According to r2SCAN, AlC2GeMn4 in P-6m2 has an interband ε_2 averaged over 800–2500 nm of 28.
At the r2SCAN level, Ru2Si2Zn in P4/mbm shows an interband ε_2 averaged over 800–2500 nm of 19.